Simulation summary

formula & space group & case & method & result \\
\hline
SnGa4Sb2Se & I-42m & - & DFT-PBEsol & elastic stiffness coefficient c44 35.00 GPa; Poisson's ratio from the Hill-averaged bulk and shear moduli 0.262; longitudinal wave speed cL in a polycrystal 3.992 km/s; transverse wave speed cT in a polycrystalline solid 2.267 km/s; θD from the mean sound velocity 248.3 K \\
MgSc2GeO6 & P-3m1 & -0.8% biaxial strain in the (0001) plane & rigid-ion Morse (force field) & lowest zone-centre optic mode frequency (negative when imaginary) -58.82 cm⁻¹ \\